Simulation summary

At the PBEsol+DMFT level, Ta3Co4Al [P4/mmm] shows a largest long-lived d-shell local moment in the paramagnetic state of 0.184 μB, a max. d-shell μ_inst of 1.432 μB and a quasi-particle mass in units of the bare band mass of 1.347.
According to PET-OMat-S (machine-learned potential), Ta2SiGe [Pmc2_1] (remark: without LO-TO splitting) has a top zone-centre optical mode of 372 cm-1.
According to r2SCAN, Pd3Cu2AgIn2 [R3m] has a density of states within about 0.2 eV of the Fermi energy of 0.344 states/eV per atom.
At the DD-RSH-CAM level, germanium dibromide [P-3m1] shows a calculated E_gap of 3.28 eV.
At the SCAN+rVV10 level, SnMnCrO6 [P312] shows a magnetic moment of 0.56 μB per atom.
According to PBEsol, ScTiRuIn [P4mm] has a lowest zone-centre optic mode frequency (negative when imaginary) of 109.5 cm-1.
At the PBEsol level, Cr4Fe [I4/m] shows a magnetic moment of 0.32 μB per atom.
According to PBEsol, LaY3Co2In2 [Cm] (-1% equibiaxial strain in (001)) has a volume of 23.3 Å³/atom.
According to MACE-MPA-0 (machine-learned potential), La3SiN [Cmcm] (remark: doubtful: it relaxed to a cell whose proportions differ from the given one's by over 8%) has a volume of 24.6 Å³/atom.
At the OFR2 level, Mn5Pd [P-62m] shows a formation energy from the elements of 0.15 eV atom⁻¹.
At the PET-OMAD-S (machine-learned potential) level, OsIn2 [Fddd] shows a volume of 18.1 Å³/atom.
According to r²SCAN+D3(BJ), C14H12O8S4 [P-1] has an orientationally averaged effective hole mass (harmonic average) of 2.154 m₀.
According to r2SCAN, WMoP2As2 [Cm] has a formation energy from the elements of -0.34 eV atom⁻¹.
At the PBEsol level, Mg2Sc2O5 [P63/mmc] (-4.5% uniaxial strain along [1-100]) shows a volume of 12.0 Å³/atom.
At the HSE06 level, Sr4CaHg [P4/mmm] shows a volume of 46.2 Å³/atom.
At the BEEF-vdW level, In3GaAs4 [I4/mmm] (+1.6% biaxial strain in the (001) plane, other dimensions held) shows a density of states within about 0.2 eV of the Fermi energy of 0.592 states/eV per atom.
According to rVV10, gray arsenic [R-3m] (uniaxially strained by -1% along [1-100]) has a lowest zone-centre optic mode frequency (negative when imaginary) of 179.8 cm-1.
At the HSE06 level, TiTa3B4 [Pmm2] shows a calculated E_gap of 0.00 eV.
At the r2SCAN level, Pb4SSe2Te [P2/m] shows a volume of 30.1 Å³/atom.
According to MACE-MPA-0 (machine-learned potential), Mg6SSeTe4 [P3m1] has a lowest zone-centre optic mode frequency (negative when imaginary) of 22.99 cm-1.
At the MACE-MPA-0 (machine-learned potential) level, Lu4AsSb2Bi [P2/m] shows a volume of 27.3 Å³/atom.
At the LDA level, CoPt3 [I4/mmm] shows a volumetric magnetocrystalline anisotropy K_mc (positive for easy axis, negative for easy plane) of 8.941 MJ/m³, an orbital magnetic moment of the most magnetic element of 0.002 μB, a Poisson's ratio ν_H in the Hill approximation of 0.333, a speed of sound (longitudinal, polycrystalline) of 4.702 km s⁻¹, an aggregate shear-wave velocity V_S of 2.353 km s⁻¹ and a Debye temperature Θ_D from the average sound velocity of 328.0 K. Experimentally, CoPt3 (phase not stated) has a magnetic anisotropy constant of 0.38 MJ/m³ (uniaxial perpendicular Ku, polycrystalline MBE film grown on silica at 300 C).
According to r2SCAN, LaGaSbBi [C222_1] has a volume of 29.1 Å³/atom.
According to PBEsol, Al2TeSe2 [P1] has a formation energy from the elements of -0.65 eV atom⁻¹.
At the LDA level, Mn2SnAl [P4/mmm] shows a density of states within about 0.2 eV of the Fermi energy of 0.910 states/eV per atom, an average v_F of 2.929 10⁵ m/s, a spin polarization P close to the Fermi level of -42.36 % and a maximum site-projected spin moment of 2.642 μB.
According to r²SCAN-L, Cr8Al [I4/mmm] has a density of states within about 0.2 eV of the Fermi energy of 0.733 states/eV per atom.
At the AM05 level, Na4K2I5Cl [C2/m] (constrained to the Na4Ag2I5Cl lattice) shows an orientationally averaged effective hole mass (harmonic average) of 0.807 m₀.
According to r2SCAN, CdZn7S7Se [P3m1] has an a of 3.858 Å, a c of 25.52 Å, a volumetric mass density of 4.408 g/cm³ and an avg. NN distance r_NN of 2.354 Å.
At the PBEsol level, NaCu2VS4 [P-42m] (+2.4% uniaxial strain along [110]) (remark: doubtful) shows an orientationally averaged effective hole mass (harmonic average) of 0.806 m₀.
At the SOGGA level, CrAl2 [Pnma] (spins alternating (010) planes) shows a volume of 13.8 Å³/atom.
According to HSE06, Hg2Zn5O7 [I-4m2] has a calculated E_gap of 0.62 eV.
According to HSE06, pyrite-type GeN2 (uniaxially strained by -1% along [111]) has a strong-absorption onset (α = 10 μm⁻¹) of 5.213 eV, an optical reflectance for 589 nm light of 17.04 %, a n at 589 nm of 2.406, a 589 nm extinction coefficient of 0.000, a n at 193 nm of 3.029 and a 193 nm extinction coefficient of 0.372.